DFT results

AM05 gives the point defect Al_Ge (site 1 of 2) in ordered GeS0.5Te0.5 [No. 8] (1 out of 18) (remark: doubtful: it includes the strain energy of another functional's geometry) a ΔE_sub of -0.43 eV. PBE+D3(BJ) gives TiSnSe4 [P21/m] a V/N of 23.5 Å3/atom. r2SCAN gives a 2D slab of In6Te3Se2S (remark: doubtful) an IP of 5.86 eV. PBE+D3(BJ) gives a 2D slab of alpha-TiBr3 (layer count 2) a magnetization M of 0.25 μ_B/atom. PET-OMat-S (machine-learned potential) gives the (11-20) surface plane of ordered Si0.5Sn0.5 [No. 194] (3.8 Å thick film) a surface energy of 0.50 J/m2. r2SCAN+D3(BJ) gives a 2D slab of P-AuBr (layer count 2) (remark: doubtful) a harmonic average of the effective mass of holes over crystal directions of 0.399 m_e. PBEsol gives the point defect V_Na (q = 0) (site 4 of 4) in ordered NaMgSb0.75P0.25 [No. 8] (supercell size: 48 atoms) (remark: doubtful) a net magnetic moment of the simulation cell (spin only) of 0.128 μB and a largest atomic spin magnetic moment of 0.016 μB. r2SCAN predicts that a neutral C vacancy (next to 2 Hf and 4 Ti) in TiHfCN [I-4m2] (32-atom cell) has an electronic DOS in a window of about ±0.4 eV centered on the Fermi energy of 0.296 states/eV per atom. AM05 predicts that W2CoNi [No. 47] (remark: doubtful: it includes the strain energy of another functional's geometry) has a formation energy from the elements of 0.01 eV atom⁻¹. PET-MAD-S 1.6 (machine-learned potential) predicts that the (11-20) surface plane of A7 Sb (10.9 Å thick film) has a surface energy of 0.63 J/m2. PBE predicts that the point defect V_Sn (q = 0) (6-fold site) in Pt2Sn3 [No. 194] (Pt-rich environment, 30 atoms per supercell) (remark: doubtful: it includes the strain energy of another functional's geometry) has a formation energy of 0.87 eV. PBE gives the (11-20) surface plane of ordered Ga0.5Al0.5BN2 [No. 156] (5.8 Å thick film) an IP of 5.08 eV.